First-principles data

1. W3Fe5 [P4/mmm], at p = 1.5 GPa: r2SCAN lowest ω_opt(Γ) (< 0 if imaginary) 82.46 cm⁻¹
2. Zr2Ni4ZnAl [P-3m1]: PBEsol single-crystal elastic constant C33 251.0 GPa, single-crystal elastic constant C44 58.54 GPa, ν_H 0.332, longitudinal wave velocity of the polycrystalline aggregate 5.712 km s⁻¹, transverse wave speed c_T in a polycrystalline solid 2.867 km s⁻¹, elastic-constant Debye temperature T_D 395.9 K